Task: estimate the r2SCAN on HSE06 geometries result for an oxygen-on-nitrogen substitution next to a silicon-on-aluminum substitution (O_{N}–Si_{Al}) in 2H-AlN (charge +1, spin 1/2, about Cs symmetry, nucleus: Al with 4 N at 1.87 to 1.90 Å, 6.38 Å from the atom with the most spin, mean of 2 alike) (remark: this charge is never the stable one).
Answer: ²⁷Al CQ 2.06 MHz and net unpaired spin inside the atomic Voronoi polyhedron 0.002 electrons

Q: What does PBEsol + non-self-consistent spin-orbit coupling on rescaled r2SCAN geometries give for a free-standing 0.57 nm diameter [110] nanowire of OsAl (Pm-3m) (8 atoms per repeat, as Al4Os4) (remark: partly reconstructed from the ideal cut)?
A: The density of states at the Fermi level is 0.303 states/(eV atom).

Task: estimate the r2SCAN+rVV10 result for the band of the bend of OH bonded to Si (mixed with the twist of CH2 bonded to C and N; the highest in wavenumber of 3 such; one mode per cell) at the reacting site after the step O-H* + SiMe3(NC4H8) → O-SiMe2(NC4H8)* + CH4 on amorphous SiO2 with 4.1 OH per nm² (1.5 nm² cell) (remark: such values missed their lab check in r2SCAN+rVV10; one small patch, and a learned potential made the glass; the product may have lower forms).
Answer: ν̃_harm 1258 cm⁻¹

Q: What does r2SCAN molecular dynamics give for the recoil ejection of O from the surface of bare Cu2O(111) (kick along the outward normal to the O atom, which has 3 O-Cu bonds to the surface and lies 0.01 Å below the highest atom, 1.24 nm² cell at 0 K, one trajectory after a recoil of 7.197 eV)?
A: The kinetic energy of the oxygen atom's motion normal to the surface at 5.94 fs into the trajectory is 5.97 eV, the kinetic energy of the oxygen atom's motion normal to the surface at 12.99 fs into the trajectory is 3.43 eV, the kinetic energy of the oxygen atom's motion normal to the surface at 23.17 fs into the trajectory is 1.52 eV, the kinetic energy of the oxygen atom's motion normal to the surface at 34.65 fs into the trajectory is 0.98 eV, the kinetic energy of the oxygen atom's motion normal to the surface at 51.74 fs into the trajectory is 0.62 eV and the kinetic energy of the oxygen atom's motion normal to the surface at 72.74 fs into the trajectory is 0.45 eV.

Task: estimate the r2SCAN result for a germanium-on-silicon substitution next to a hafnium-on-silicon substitution (Ge_{Si}–Hf_{Si}) in beta-Si3N4 (No. 176) (net spin 0 μB at charge 0 and 1 μB at charge -1) (remark: one charge is never the lowest (negative U); the pair isn't bound at some charges; such values missed their lab check).
Answer: relaxation energy in charge state 0, from the equilibrium geometry of charge state -1 1.12 eV, Huang-Rhys parameter for charge state 0, from the relaxed geometry of charge state -1 26, ħΩ (charge 0, 0/-1 configuration coordinate) 37 meV, relaxation energy in charge state -1, from the equilibrium geometry of charge state 0 0.87 eV, Huang-Rhys parameter for charge state -1, from the relaxed geometry of charge state 0 21 and ħΩ (charge -1, 0/-1 configuration coordinate) 34 meV

Q: What does r2SCAN give for a chlorine interstitial (Cl_{i}) in Ni2Si (No. 62) (most stable site, Cl next to 4 Ni and 2 Si)?
A: The Cl vibrational energy ħω (lowest of three modes, frozen host lattice) is 27 meV, the second-lowest of the three local vibrational mode energies of Cl (host atoms fixed) is 33 meV and the highest vibrational mode energy ħω of Cl (host atoms fixed) is 41 meV.

Task: estimate the HSE06 result for an O vacancy with added 2 F near the interface of nitrided SiO2 on the polar faces of 4H-SiC (0.6 Å into the amorphous SiO2 from interface 2, the C face, (000-1), of 4H-SiC against nitrided SiO2) (remark: one site in one model; its rebonding leaves an atom further out short of a bond; its depth differs with its charge).
Answer: total spin moment in charge state -1 1 Bohr magnetons and largest Hirshfeld-projected spin on any one atom, an C atom, charge state -1 0.60 Bohr magnetons

Q: What does PBE0-D3(BJ)//ωB97X-D3(BJ) give for gas-phase dissociative electron capture by [WF6(thf)] producing F⁻ and neutral [WF5(thf)] (thf: tetrahydrofuran) (remark: not checked against measurements)?
A: The Eth (thermochemical, 0 K) is 0.48 eV.

Task: estimate the HSE06 result for a scandium-on-hafnium substitution next to a hydrogen interstitial (Sc_{Hf}–H_{i}) in ZrHfO4 (No. 7) (polar orthorhombic phase, Hf and Zr in alternate (001) planes, charge +1, spin 1/2, about C1 symmetry, nucleus: Zr with 7 O at 2.02 to 2.28 Å, 2.28 Å from the atom with the most spin) (remark: the isotropic part lacks core polarization).
Answer: axial hyperfine parameter b of ⁹¹Zr (defined by A∥ = a + 2b) 0.29 MHz

Q: What does RPBE give for TiSi2 (Strukturbericht C54), (113) twin boundary, Co on Ti site (one solute atom per 0.72 nm², with a the shortest axis and c the longest) (remark: not checked against measurements; the fracture surfaces are metastable)?
A: The change in ideal work of separation per segregant atom, Rice-Wang thermodynamic model, segregant at its most favourable site on either fracture surface (negative if embrittling) is -0.08 eV.

Q: What does r2SCAN give for the N2 interstitial in melt-quenched amorphous InGaZnO4 (quench rate: 3 K/ps) (mean over sites beside voids) (remark: a learned potential made the glass; not checked against measurements; a lower hop is often missed; one hop doesn't show how mobile it is)?
A: The smallest site-to-site hopping barrier of N2 (one hop, charge 0) is 1.69 eV.

Q: What does harmonic transition-state theory on rev-vdW-DF2 give for the reaction NH3* + F* → NH2* + HF* on Al-terminated NiAl(100) (remark: this method missed its lab check on barriers; a lower minimum lies just before the saddle; a reactant or product has no intact minimum)?
A: The log10 k_fwd (s⁻¹ per site, unit coverages) at 200 °C is -6.3, the log10 k_fwd (s⁻¹ per site, unit coverages) at 300 °C is -3.2 and the log10 k_fwd (s⁻¹ per site, unit coverages) at 400 °C is -0.9.

Task: estimate the LAK on r2SCAN geometries result for an O atom (bonded to 3 Ga; 3.10 Å from the defect) at an O vacancy (charge 0; the missing O was bonded to 3 Ga; nearest metals Ga at 1.5 Å, Ga at 1.6 Å, Ga at 2.4 Å, In at 3.4 Å and Ga at 3.4 Å) in amorphous In-Ga oxide (In:Ga = 1:1) (remark: such values missed their lab check; a learned potential made the glass).
Answer: ¹⁷O quadrupolar coupling constant C_Q 5.71 MHz

Q: What does HSE06 give for HfO2:(Ca,Ta) in the polar Pca2₁ phase, on 6.25% and 12.5% of cation sites respectively (stress-free, one quasi-random Hf26Ta4Ca2O64 cell) (remark: not checked against measurements)?
A: The arithmetic mean of the Voigt and Reuss bulk moduli is 201 GPa and the shear modulus G (VRH) is 106 GPa.

Task: estimate the r2SCAN result for an O atom (bonded to 2 In, 1 Ga and 1 Zn; to 2 In and 1 Ga without the defect; 3.22 Å from the defect) at an O vacancy holding one H (charge +1; as H on metal; the missing O was bonded to 1 In, 1 Ga and 2 Zn; nearest metals Ga at 1.9 Å, Zn at 2.3 Å, In at 2.5 Å, Zn at 2.6 Å and Ga at 3.2 Å) in amorphous indium gallium zinc oxide with an atomic ratio of In:Ga:Zn = 3:2:1 (remark: not checked against measurements; a learned potential made the glass; includes a lasting rearrangement of the glass; without the cell's charged background, about 0.2 eV higher per unit of positive charge; with the core hole its sign may differ).
Answer: initial-state O 1s binding energy relative to the average for oxygen in the defect-free film 0.54 eV and initial-state ΔBE(O 1s) vs. the same atom without the defect 0.59 eV

Q: What does r2SCAN give for an B interstitial at the coincidence-lattice interface between tetragonal-phase MoSi2(110) and Ru(0001) (one solute atom per 1.24 nm², matched at 7:19 surface cells, rotated by 4.2°, Ru strained by 1.6% and 1.3%) (remark: not checked against measurements; an idealized interface, with no sites tried inside the Ru; the conductor would break within itself first)?
A: The free-surface segregation energy from an interstitial site in bulk MoSi2 (negative if bound) (solute on the Ru fracture surface) is -2.32 eV.

Q: What does HSE06 give for a nitrogen-on-oxygen substitution next to a silicon-on-lanthanum substitution (N_{O}–Si_{La}) in hexagonal La2O3 (No. 164) (charge +3, spin 1/2, on the O site with 4 La at a mean 2.39 Å, about C1 symmetry, nucleus: N with 1 O at 1.36 Å, 1 Si at 1.82 Å and 2 La at 2.71 to 3.01 Å, part of the defect and with the most spin)?
A: The ¹⁴N isotropic hyperfine coupling constant is 28.6 MHz, the nitrogen-14 anisotropic hyperfine parameter (A∥ − a)/2 is 33.5 MHz, the ¹⁴N quadrupole coupling constant e²qQ/h is -5.13 MHz, the nuclear quadrupole coupling asymmetry η is 0.72, the net unpaired spin inside the atomic Voronoi polyhedron is 0.646 electrons and the PAW-sphere s spin population of the atom is 0.018 electrons.

Q: What does HSE06 on r2SCAN geometries give for a primary knock-on indium atom in GaInAs2 (CuAu-ordered zinc blende structure, bonded to 4 As, 144-atom cell at 0 K, kicked along [0.59 -0.24 1], 47° from pointing at a bonded neighbour, on a line that passes 1.1 Å from the As atom 4.7 Å ahead, one trajectory after a recoil of 13.1 eV) (remark: not checked against measurements)?
A: The maximum potential energy along the trajectory relative to the perfect crystal is 10.58 eV.

Task: estimate the r2SCAN+rVV10 result for the reaction Nb-O + HF → Nb-F + H-O of one molecule with one Nb-O bond in amorphous Nb2O5 (at one 1.83 Å bond picked as typical, with the attacked Nb bonded to 5 O, and the leaving O to 2 Nb at an angle of 136° to the bond, in the product) (remark: a learned potential made the glass; other bonds change too; the attacked bond doesn't fully break).
Answer: net charge on the attacked Nb by Bader partitioning 2.85 e, Bader charge q(O) of the leaving atom -1.28 e, Bader charge of the molecule-derived F -0.72 e and net Bader charge on the transferring H 0.68 e

Task: estimate the HSE06 result for polar orthorhombic (Pca21) HfO2 with Sc on 6.25% of the cation sites and Mo on 3.12% of the cation sites (stress-free, one quasi-random Hf29Sc2MoO64 cell) (remark: not checked against measurements).
Answer: calculated VBM–CBM gap (counting any defect levels) 3.4 eV

Task: estimate the RPBE//r2SCAN+rVV10 result for the etch step (*Si)3CH + HCl(g) → (*Si)3CCl + H2(g) (HCl replacing H) on H-terminated 4H-SiC(000-1) (one H per surface C atom) (0.98 nm² cell) (remark: not checked against measurements; on the hexagonally stacked one of this polytype's two terraces).
Answer: initial-state adsorption energy Ead (negative for binding) 0.07 eV, E_rxn (non-interacting products minus non-interacting reactants) 0.96 eV, ΔE (separated reactants → adsorbed products) 0.97 eV and E_des of the gaseous product -0.02 eV

Q: What does BEEF-vdW on rev-vdW-DF2 geometries give for an ordered monolayer of the amine C4H11N (R-NH2 → RNH2*, R = butyl) on adsorbate-free ZrN(100) (3.82 molecules per nm², 2 per cell) (remark: this kind of calculation missed its lab check; such changes were mostly too negative; its size may be too small, as electrons can leak through the layer)?
A: The work function difference (coated minus uncoated) is -0.62 eV.

Q: What does PBEsol on HSE06 geometries give for a carbon-on-boron substitution next to a magnesium-on-boron substitution (C_{B}–Mg_{B}) in c-BN (charge +1, spin 1/2, about Cs symmetry, nucleus: C with 4 N at 1.44 to 1.52 Å, part of the defect, 4.3 Å from the atom with the most spin)?
A: The isotropic ¹³C hyperfine coupling constant is -0.43 MHz, the ¹³C anisotropic hyperfine parameter b (A∥ = a + 2b) is 0.23 MHz and the net unpaired spin inside the atomic Voronoi polyhedron is 0.001 electrons.

Q: What does r2SCAN give for an O atom (neighbours In at 2.08 Å (which has 5 O), In at 2.12 Å (5 O), In at 2.21 Å (6 O), Zn at 2.25 Å (5 O); 3.72 Å from the defect) at an O vacancy holding two H (charge 0; as two H on metals; the missing O was bonded to 3 In; nearest metals In at 1.8 Å, In at 2.3 Å, In at 2.4 Å, In at 3.1 Å and In at 3.3 Å) in non-crystalline In-Zn oxide of metal composition In:Zn = 5:1 (remark: such values missed their lab check; a learned potential made the glass)?
A: The ¹⁷O quadrupolar coupling constant C_Q is 4.35 MHz and the asymmetry parameter of the nuclear quadrupole interaction is 0.39.

Q: What does B2GP-PLYP-D3(BJ)//ωB97X-D3(BJ) give for the gas-phase dissociative electron attachment e⁻ + TePh2 → TePh + Ph⁻ (remark: not checked against measurements)?
A: The Eth (thermochemical, 0 K) is 1.72 eV.

Task: estimate the r2SCAN result for Zr (No. 194) (in tension along [2-1-10], other stresses relaxed).
Answer: true axial stress σt under 6.2% tensile strain 3.91 GPa and true axial stress σt under 7.5% tensile strain 3.49 GPa

Task: estimate the HSE06 on r2SCAN geometries result for an O atom (bonded to 1 In and 2 Ga; 3.71 Å from the defect) at an O vacancy holding one H (charge -1; as H on metal; the missing O was bonded to 1 In, 1 Ga and 1 Zn; nearest metals In at 1.6 Å, Zn at 1.9 Å, Ga at 2.1 Å, Ga at 3.1 Å and Ga at 3.3 Å) in amorphous indium gallium zinc oxide with an atomic ratio of In:Ga:Zn = 1:2:1 (remark: such values missed their lab check; a learned potential made the glass; it may ionize in a larger cell; metals trap two of the electrons, and in HSE06 such forms are almost never as stable as charge +1; includes a lasting rearrangement of the glass).
Answer: ¹⁷O quadrupolar coupling constant C_Q -3.24 MHz

Q: What does r2SCAN on r2SCAN+rVV10 geometries give for one triplet O2 molecule in amorphous La2Si2O7 (at one cell's bottleneck, in a ring of 3 La, 2 Si and 5 O atoms, centred 1.63 Å from the nearest atom of the undisturbed glass, closest contact O to O 2.34 Å) (remark: not checked against measurements; a learned potential made the glass; bonds of the glass change; the search can miss sites where the gas takes an electron or reacts; one of the path's saddles is unconfirmed, so the barrier may be too low; a lower path may be missing)?
A: The permeation barrier (highest point on the lowest-barrier path through the glass, relative to the free gas) is 2.33 eV and the diffusion energy barrier ΔE_diff (top of the easiest pathway through the glass, with the lowest-energy site as zero) is 1.72 eV.

Task: estimate the ωB97M-V/C-PCM//B3LYP-D4 result for H3PO4-induced Si-Br cleavage in Si(SiH3)3-Br (halogen-etched Si cluster model, aqueous) (3 further explicit waters, etchant at 1 mol/L, associative path) (remark: this method missed its lab check).
Answer: relative Gibbs energy of the intermediate adduct (25 °C, separated reactants taken as zero) 0.3 kJ/mol and G(TS2) − G(separated reactants) for Si–Br bond breaking with H transfer at 25 °C 15.9 kJ/mol

Task: estimate the r2SCAN result for a Zn atom (bonded to 4 O; 3.93 Å from the defect) at an O vacancy holding one H (charge +1; as H on metal; the missing O was bonded to 2 In and 2 Zn; nearest metals Zn at 2.0 Å, In at 2.1 Å, Zn at 2.1 Å, In at 2.5 Å and Zn at 2.9 Å) in non-crystalline In-Zn oxide of metal composition In:Zn = 1:2 (remark: not checked against measurements; a learned potential made the glass; without the cell's charged background, about 0.2 eV higher per unit of positive charge; with the core hole its sign may differ).
Answer: initial-state Zn 1s binding energy relative to the average for zinc in the defect-free film 0.06 eV and initial-state ΔBE(Zn 1s) vs. the same atom without the defect -0.08 eV

Task: estimate the rev-vdW-DF2 result for an ordered monolayer of the amine C6H7N (R-NH2 → RNH2*, R = phenyl) on bare β-Ga2O3(010) (2.91 molecules per nm², 2 per cell) (remark: this kind of calculation missed its lab check; such changes were mostly too negative).
Answer: work function change upon coating (vacuum level shift, no band bending) -1.48 eV

Task: estimate the r2SCAN result for an O atom (bonded to 1 In and 2 Ga at 1.84 to 2.18 Å) in amorphous In-Ga oxide (In:Ga = 1:5) (defect-free, quenched sample 3) (remark: such values missed their lab check; a learned potential made the glass).
Answer: ¹⁷O quadrupolar coupling constant C_Q -5.58 MHz and asymmetry parameter of the nuclear quadrupole interaction 0.86